Computed values

We ran MACE-MPA-0 (machine-learned potential) on Mg2Pb3As3 (space group P4mm) and found that its elastic constant C11 is 57.35 GPa, its elastic constant C12 is 36.83 GPa, its elastic constant C13 is 41.39 GPa, its elastic constant C33 is 53.71 GPa and its elastic constant C44 is -3.00 GPa.
We ran EAM (force field) on TiWNi3Al3 (space group R3m) and found that its elastic constant C11 is 151.9 GPa, its elastic constant C12 is 89.88 GPa, its elastic constant C13 is 63.16 GPa, its elastic constant C33 is 191.2 GPa and its elastic constant C44 is 8.19 GPa.